Computed values

When Cd₄Ca₃SrP₆ [Cm, No. 8] is calculated with PBEsol+D3(BJ) (remark: doubtful: it includes the strain energy of another functional's geometry), the E_mix (ref. Sr₂Cd₂P₃ and Ca₂Cd₂P₃, both C2/m) is -0.201 meV per atom.